Simulation summary

MACE-MPA-0 (machine-learned potential) run on NbTa5O9Se3 (#157) (remark: doubtful: it includes the strain energy of another functional's geometry) finished: mixing energy relative to Ta2O3Se and Nb2O3Se in the P3m1 structure = -1.686 meV/atom